First-principles data

| formula | functional | remark | segregation energy from its most stable site in bulk Ru (negative if bound) [eV] |
|---|---|---|---|
| Sb grain-boundary diffusion in the (10-12)[1-210] symmetric tilt GB of HCP Ru | RPBE | the same calculation in r2SCAN missed its lab check | -0.38 |